1. In4Y2La5 [P2/m, monoclinic]: r²SCAN DOS(E_F) 0.82 per eV per atom
2. hexagonal MnK2F6: r2SCAN+U mean Bader effective charge Q_B of K 0.91 e, mean Bader effective charge Q_B of Mn 2.25 e, mean Bader effective charge Q_B of F -0.68 e